Simulation summary

ordered GaTe₀.₇₅Se₀.₂₅ (P3m1), +0.75% [0001]/[11-20] shear strain
functional: rVV10
remark: without LO-TO splitting
highest Γ-point phonon frequency: 270 cm-1

MgLa2Ag (Fm-3m)
functional: r2SCAN
volume: 29.7 Å³/atom

Ba₄O₃F (Pm-3m)
functional: PBEsol
electronic density of states near the Fermi level (within about 0.2 eV): 0.225 states/eV per atom
G_H: 36.32 GPa
Young's modulus E in the Hill approximation: 93.66 GPa
single-crystal elastic constant C11: 141.6 GPa
single-crystal elastic constant C12: 40.41 GPa
single-crystal elastic constant C44: 29.02 GPa

SiS2-type BeCl₂
functional: r²SCAN+D3(BJ)
lowest zone-center optical phonon frequency (negative if imaginary): 78.67 cm-1